{"formula": "TiCoNiAl", "sg": "P4/nmm, tetragonal", "xc": "PBEsol", "ρ [g/cm³]": 6.508, "mean nearest-neighbor separation [Å]": 2.474}